DFT results

formula & symmetry & case & functional & remark & result \\
\hline
Fe$_5$Si$_3$ & P6$_3$/mcm, no. 193 & indium dopant on an iron site (In$_\text{Fe}$) (15-fold site), 1/20 substitution & r2SCAN & - & cell length a 6.750 Å; lattice parameter c 4.675 Å; doped-site bond distance d$_{avg}$, averaged over the 15 nearest neighbours 2.800 Å; ΔV/V (per-atom volumes) 1.979 % \\
Al$_{28}$As$_{12}$In$_7$S$_2$Sb$_{21}$ & P1, no. 1 & pair in the middle configuration & r2SCAN & - & binding energy E$_b$ of the defect pair (negative for attraction) 0.099 eV \\
BiSbTe$_3$ & - & neutral tellurium antisite on the bismuth site (Te$_\text{Bi}$) in a sheet, simulation box of 20 atoms & r2SCAN & - & vertical height h between the lowest and highest atoms 7.654 Å; average outward displacement of the defect's nearest neighbors 0.049 Å; maximum displacement of a host atom from its unrelaxed position 0.503 Å \\
AsCdGaSe & R3m, no. 160 & - & r2SCAN & - & B$_0$ 61 GPa \\
Ag9Cu & P4/mmm & (101) surface, 8.5 Å film & HSEsol & - & computed band gap 0.0 eV \\
CuHf$_2$InO$_6$ & R3, no. 146 & neutral hafnium vacancy (V$_\text{Hf}$) (site 1 of 2), simulation box of 40 atoms & r2SCAN+rVV10 & - & total spin moment m$_s$ of the cell 4 μ_B; largest on-site spin moment 0.854 μ_B \\
ordered BeSn$_{0.5}$Si$_{0.5}$As$_2$ & I$\bar{4}$, no. 82 & - & r2SCAN+D3(BJ)+SOC & - & formation energy -0.3 eV atom⁻¹ \\
Al$_3$Co$_3$Ga & R$\bar{3}$m, no. 166 & neutral aluminum antisite on the gallium site (Al$_\text{Ga}$), 28-atom supercell, elemental reference states & OFR2 & doubtful: it includes the strain energy of another functional's geometry & formation energy E$_f$ -0.3 eV \\
La2CoAg & P21/m & (010) surface, 6.7 Å film & r2SCAN+rVV10 & - & electron work function 2.7 eV \\
Mg$_2$Pt$_5$Sb & Pbam, no. 55 & - & MS-B86bl & - & density of states within about 0.4 eV of the Fermi energy 0.362 states/eV per atom \\
AuSbSn$_2$ & R$\bar{3}$m, no. 166 & (10$\bar{1}$0) surface, 6.1 Å slab & r2SCAN & - & density of states within about 0.2 eV of the Fermi energy 0.355 states/eV per atom \\
wurtzite boron phosphide & - & (10$\bar{1}$0) surface, 11.0 Å slab & HSE06@PBE & - & ionization energy 5.4 eV \\
YTaN2O & Pmc21 & (010) surface, 18.4 Å film & r2SCAN & - & CBM depth below vacuum 2.6 eV \\
Sn2Ge2S3Se5 & P3m1 & neutral S-on-Sn antisite (next to 3 S and 3 Se), 36-atom cell, from the pure elements & r2SCAN+D3(BJ) & - & formation energy E$_f$ 2.5 eV \\
Cs2PtF4Cl2 & I4/mmm & - & PBEsol & - & elastic Debye temperature θ$_D$ 139.7 K \\
Al$_3$Pt & Pnma, no. 62 & (100) surface, 3.4 Å slab & PBEsol & - & density of states within about 0.2 eV of the Fermi energy 0.456 states/eV per atom \\
Mg5Pd & P4/mmm & - & SevenNet-0 (machine-learned potential) & - & B$_0$ 48 GPa \\
Ge$_2$Nb$_5$Sb & I4/mcm, no. 140 & neutral interstitial hydrogen atom (H$_\text{i}$), simulation box of 32 atoms & r2SCAN & - & maximum displacement of a host atom from its unrelaxed position 0.039 Å \\
AgAuLa$_2$Mg$_4$ & Amm2, no. 38 & (110) surface, 9.9 Å slab & HSE06 & - & electron work function 3.4 eV \\
Ti2AgAl3 & Cmmm & - & HSE06 & doubtful: it includes the strain energy of another functional's geometry & formation energy -0.4 eV atom⁻¹ \\
CuNb$_2$Ti & P4mm, no. 99 & (110) surface, 9.2 Å slab & LDA & - & electron work function 4.6 eV \\
N$_2$STh$_2$ & P$\bar{3}$m1, no. 164 & - & HISS+SOC & - & computed smallest valence-to-conduction band gap at the same k-point 2.958 eV \\
ordered Cd$_{0.2}$Hg$_{0.8}$Se$_{0.4}$Te$_{0.6}$ & R3m, no. 160 & (11$\bar{2}$0) surface, 9.0 Å slab & PBEsol & - & ionization energy 5.1 eV \\
AgNbSe3 & Cmcm & (100) surface, 5.2 Å film & PBEsol & - & density of states within about 0.2 eV of the Fermi energy 0.487 states/eV per atom \\